Simulation summary

LaIr6GeAs3 (space group P-6m2) | DFT-r2SCAN | net spin moment: 0.00 μB/atom
Ti2SnO6 (space group P321) | DFT-r2SCAN | compression modulus: 219 GPa
Be4ZrN4 (space group C2/c) | HSE06 with spin-orbit coupling where it matters, at 300 K | hole density-of-states effective mass (HSE06): 0.87 m₀
BaSc6In7Te14 (space group R-3), compare: mixture | RPBE | volume V from the Hammer–Hansen–Nørskov functional (RPBE): 33.87 Å³/atom | energy of formation E_f at the RPBE level: -0.860 eV atom⁻¹
TlBi12O20 (space group I23) | DFT-PBEsol | formation energy: -1.17 eV atom⁻¹
rock-salt barium selenide (space group Fm-3m) | DFT-HSE06 | theoretical bandgap energy: 2.83 eV [experiment: band gap 3.42 eV (NaCl type, single crystal, 2 K, indirect, X conduction band to Gamma valence band)]
Mg2HfB3 (space group P-3m1) | DFT-r2SCAN | net spin moment: 0.00 μB/atom
BeZnP4 (space group P41) | DFT-HSE06 | theoretical E_g (direct): 2.17 eV
InAlO3 (space group Pnma) | DFT-r2SCAN | crystal density: 6.44 g/cm³ | cohesive energy E_c: 5.44 eV atom⁻¹
Er2ZnSe4 (space group R-3m) | DFT-HSE06 (remark: 4f levels left out) | theoretical bandgap energy: 1.99 eV
Nb3Cu4Ag2 (space group I4/mmm), (001) surface | DFT-r2SCAN | vacuum work function: 4.55 eV
Sn5As6 (space group R3m), no spin | DFT-r2SCAN | average volume per atom: 25.7 Å³/atom
CoGeTe (space group R3) | DFT-r2SCAN (remark: the magnetic order is undecided) | largest site-resolved magnetic moment: 1.17 Bohr magnetons | net magnetization: 0.00 T | magnitude of the spin polarisation P at the Fermi energy: 0.00 %
ZnMn3Al8O16 (space group P-4m2), (001) face | DFT-r2SCAN (remark: on (001), next to Al and O) | r²SCAN barrier height E_b for dissociative chemisorption of gaseous H2: 0.81 eV | r2SCAN saddle-point energy for H2 dissociation: 0.81 eV
TlGaF4 (space group I4/mcm) | DFT-r2SCAN | formation energy: -2.63 eV atom⁻¹
ThSiS4 (space group I41/acd) | DFT-HSE06 | theoretical bandgap energy: 3.40 eV